Calculated properties

Crystal; System; Theory; Remark; Result
fluorine interstitial (F_i) in amorphous In2O3; fluoride site at q = -1, F–In bond lengths 2.15 and 2.19 Å, Fermi level at the CBM, referenced to ½F2; hybrid DFT (HSE06); "a learned potential made the glass; not checked against measurements; one site in one model"; ΔE_f (charge -1) -2.53 eV
TaF5/(2×2)-O/Ir(111) with a quarter monolayer of fcc-site O; 0.98 intact molecules per nm²; rev-vdW-DF2; a bond of the surface opens; shortest bond length between an Ta atom of the adsorbate and an O atom of the surface 1.89 Å